r²SCAN gives WMnO4 [Cmmm] a magnetization M of 0.73 μB/atom.
r²SCAN gives MgCuAl2 intermetallic [#63] an average DOS within approximately ±0.2 eV of the Fermi level of 0.266 states/eV per atom.
GGA-PBEsol gives Y2AgO4 (yttrium silver oxide) [#139] a unit-cell edge length a of 3.996 Å, a c of 11.42 Å, a density of 6.369 g/cm^3, a mean NN distance of 2.155 Å, a minimum first-shell distance around Y of 2.273 Å and a longest Y bond length in the first coordination shell of 2.273 Å.
r²SCAN predicts that La2ScTaO7 [Cmmm] has a mh* (harmonic average over directions) of 1.348 m_0.